When tetragonal O8 Si1 Sn2 Ti1 (space group #119) is calculated with revPBE, the electron effective mass is 0.43 m₀.
When trigonal ordered In0.25Ga0.75Te0.25Se0.75 (space group #156) is calculated with r2SCAN+D4, the electron effective mass is 0.12 m₀.
When orthorhombic La1 Na1 O6 Ti2 (space group #38) ((010) in-plane biaxial strain of -1.2%) is calculated with DFT (PBEsol) (remark: doubtful), the electron effective mass is 0.59 m₀.
When trigonal O3 Sb2 (space group #164) is calculated with r2SCAN meta-GGA, the electron effective mass is 0.26 m₀.
When In2GaAlS6 (space group P-6m2) (at 0.5 GPa) is calculated with DFT (PBEsol), the electron effective mass is 0.09 m₀.
We ran rSCAN on tetragonal Al1 In1 N3 Sc1 (space group #107) (remark: doubtful) and found that its electron effective mass is 0.36 m₀.
We ran revPBE on rhombohedral Cl6 Ga1 Sc1 (space group #146) and found that its electron effective mass is 1.73 m₀.
We ran LAK on cubic K3 S4 Sb1 (space group #217) and found that its electron effective mass is 0.60 m₀.
When orthorhombic ordered Mg0.125Zn0.875O (space group #38) is calculated with AM05, the electron effective mass is 0.18 m₀.
We ran GLLB-SC on orthorhombic Br3 Cs1 Cu2 (space group #63) (under uniaxial strain of -0.5% in the [010] direction) and found that its electron effective mass is 0.40 m₀.
When monoclinic Lu1 O8 Ta2 Y1 (space group #5) ((001) in-plane biaxial strain of +1.2%) is calculated with mBJ, the electron effective mass is 1.86 m₀.
When tetragonal O6 Pb2 Sn1 Ti1 (space group #107) (3 GPa) is calculated with DFT (PBE) (remark: doubtful: the cell's symmetry or starting geometry may have kept it from a lower structure), the electron effective mass is 0.56 m₀.
When trigonal Ge2 S5 Sc2 (space group #164) is calculated with rev-vdW-DF2, the electron effective mass is 0.38 m₀.
We ran r2SCAN meta-GGA on orthorhombic Cd1 Mg2 O6 W1 (space group #44) and found that its electron effective mass is 0.57 m₀.
We ran DFT (PBEsol) on a free-standing 2D crystal of Bi2 S3 (+6% uniaxial strain along the shortest lattice vector) and found that its electron effective mass is 0.14 m₀.
We ran PW91 on Sn2Ge3SiN8 (space group Cm) (-2.4% uniaxial strain along [001]) and found that its electron effective mass is 0.18 m₀.
We ran DFT (PBE) on hexagonal O2 Si1 (space group #181) ((11-20) in-plane biaxial strain of -3.6%) and found that its electron effective mass is 0.53 m₀. Experimentally, O2 Si1 (amorphous) has an electron mass of 0.5 m_e (film, tunnelling effective mass, thermally grown thin oxide, Fowler-Nordheim tunnelling).
We ran DFT (PBEsol) on orthorhombic In1 Nb1 O4 (space group #65) and found that its electron effective mass is 0.63 m₀.
We ran DFT (PBEsol) on hexagonal ordered Ge0.5Si0.5O2 (space group #173) (9 GPa) and found that its electron effective mass is 0.79 m₀.
When Rb3TaNb2O9 (space group Cm) is calculated with DFT (PBEsol), the electron effective mass is 0.71 m₀.
When tetragonal Cd1 Ga2 Ge1 N4 (space group #82) is calculated with DFT (PBEsol), the electron effective mass is 0.12 m₀.
When spinel CdCr2S4 (space group Fd-3m) (+0.75% biaxial strain in the (001) plane) is calculated with DFT (PBE), the electron effective mass is 0.24 m₀.
When trigonal ordered In0.5Al0.5As (space group #156) (under uniaxial strain of +1.2% in the [0001] direction) is calculated with optB88-vdW, the electron effective mass is 0.04 m₀.
When a sheet of W2Se3S (+1.2% biaxial strain in its plane) is calculated with GFN1-xTB (tight binding), the electron effective mass is 0.43 m₀.